First-principles data

1. gaseous Fe(PF3), name: (trifluorophosphine)iron: ωB97X-D3(BJ) (remark: a ground state's spin is unsure) Fe-P distance 2.230 Å